Within anisotropic Eliashberg theory in r2SCAN, YScS2 [Fd-3m] is found to have a superconducting transition temperature from anisotropic Eliashberg theory with the r2SCAN functional of 6.2 K.
FeOCl-type zirconium nitride iodide was studied in r2SCAN+rVV10 (remark: without LO-TO splitting), where its highest Γ-point phonon frequency equals 637 cm-1.
Within r²SCAN, Ca2Pd [Pnma, orthorhombic] is found to have an average volume per atom of 30.7 Å^3/atom.
Within r²SCAN, RbZr3C2O2 [R-3m] is found to have a density of 6.07 g/cc, a decomposition energy ΔEd (compound minus competing phases) of 22 meV/atom, a cohesion energy of 6.73 eV per atom and a density of states at the Fermi energy of 0.11 per eV per atom.
niobium indium carbide MAX phase was studied in r²SCAN, where its density equals 8.21 g/cc, its decomposition energy ΔEd (compound minus competing phases) equals -48 meV/atom, its cohesion energy equals 6.24 eV per atom and its density of states at the Fermi energy equals 0.42 per eV per atom. In experiments on Nb2InC (P63/mmc), the density is 8.3 g/cm³.
Within r2SCAN+rVV10, Ge7Si [P-43m] is found to have a net magnetization of 0.00 μB per atom.
LiSrSb [Pnma, orthorhombic] was studied in HSE06, where its calculated minimum vertical gap between the valence and conduction bands equals 1.19 eV, its density equals 4.38 g/cc and its decomposition energy ΔEd (compound minus competing phases) equals -80 meV/atom.
anti-CdI2-type dititanium oxide was studied in r²SCAN, where its average volume per atom equals 12.2 Å^3/atom.
Within HSE06, BiSbI4Cl2 [Cm] is found to have a calculated band gap of 2.38 eV.
PdZrCl6 [C2/m] was studied in r2SCAN+rVV10, where its net magnetization equals 0.00 μB per atom.
KCu2Se2 [I4/mmm, tetragonal] was studied in r2SCAN+rVV10, where its quasi-static Q_LSPR (−ε1/ε2) at 633 nm equals 0.00.
Within HSE06, LiSc(SO4)2 [R3, rhombohedral] is found to have a calculated band gap of 6.73 eV.